DFT results

crystal  space group  system  functional  remark  specific surface energy [J/m2]
TiNb4(100) surface  C2/m  slab thickness = 13.4 Å  r2SCAN+D3(BJ)-ATM  -  2.78
Ta3Al2C(001) surface  P4_132  slab thickness = 3.5 Å  HSE06  doubtful: it includes the strain energy of another functional's geometry  3.08
Nb2Mo3(110) surface  P4/mmm  slab thickness = 6.7 Å  PBEsol  -  3.02
HfNbTi2C4(010) surface  Cm  slab thickness = 7.8 Å  SevenNet-0 (machine-learned potential)  -  3.13
ZrGaSe(100) surface  P4/nmm  slab thickness = 5.5 Å  PBEsol  -  1.53
CoPt3Ni2(100) surface  C2/m  slab thickness = 6.5 Å  PBEsol  -  1.93
Ca3Pd4Bi2  C2/m  (110) surface, 8.4 Å film  HSEsol+SOC  doubtful: it includes the strain energy of another functional's geometry  0.92
HNiOCl(11-20) surface  P6_3mc  slab thickness = 8.3 Å  r2SCAN  -  0.49
Ba2Pd6AlSb(11-20) surface  R-3m  slab thickness = 13.7 Å  r2SCAN+SOC  doubtful: it includes the strain energy of another functional's geometry  0.86
Ti2NbSn(001) surface  Cmcm  slab thickness = 9.4 Å  MS-B86bl  doubtful: it includes the strain energy of another functional's geometry  1.83
Sc5RuPd4(110) surface  P4/mmm  slab thickness = 4.6 Å  r2SCAN  -  1.42
OsGa2(001) surface  Fddd  slab thickness = 4.3 Å  PBEsol  -  1.95
BaBi3(111) surface  Pm-3m  slab thickness = 8.8 Å  r2SCAN  -  0.32
Ti5Nb(010) surface  Amm2  slab thickness = 9.8 Å  BEEF-vdW  doubtful: it includes the strain energy of another functional's geometry  1.95
Mg3La3Au2In(10-10) surface  P-62m  slab thickness = 13.1 Å  MACE-MPA-0 (machine-learned potential)  -  0.84
Cd4HgS4Te(100) surface  Imm2  slab thickness = 8.5 Å  PBEsol  -  0.33